formula & symmetry & theory & average DOS within approximately ±0.2 eV of the Fermi level [states/eV per atom] \\
\hline
Al$_2$CuNi$_5$ & No. 139 & LDA & 0.716 \\